Computed values

At the ωB97M-V/SMD//B3LYP-D4 level, the intermediate in the aqueous cleavage of the Si-C bond of Si(OH)3-CH3 (a cluster model of a low-k organosilicate) by F⁻ (no further explicit waters, etchant at 1 mol/L, associative path; at this point: adduct) shows a Si-C Wiberg bond order (bond to the leaving group) of 0.74, an intrinsic atomic orbital charge on the central Si of 1.82 e, an intrinsic atomic orbital charge on the leaving C of -0.94 e and a Si-F Wiberg bond order (new bond) of 0.41.
According to RPBE + harmonic transition-state theory on rescaled r²SCAN geometries and vibrations, Fᵢ migration in ZrSi₂ (Cmcm) (along the [100] axis of most rapid transport, exposed to HF and H₂ at 1 bar each, treated as a dilute solid solution with no compound precipitation) (remark: not checked against measurements) has a log10 of the permeability in atoms/(m s) (100 °C) of -20.4, a log10 of the permeability in atoms/(m s) (400 °C) of -3.3 and a log10 of the permeability in atoms/(m s) (800 °C) of 4.7.